First-principles data

When monoclinic BiLaO3 in C2/m, No. 12 is calculated with DFT (r2SCAN), the E_form is -2.5 eV/atom. We ran MACE-MPA-0 (machine-learned potential) on tetragonal ordered Ti4Mo0.5W0.5Co3 in I4/mmm, No. 139 and found that its E_form is -0.3 eV/atom. We ran PET-OMat-S (machine-learned potential) on tetragonal IrErSi3 in I4mm, No. 107 and found that its E_form is -0.8 eV/atom. When rhombohedral VCsCl6 in R-3m, No. 166 is calculated with DFT (PBEsol), the E_form is -1.3 eV/atom.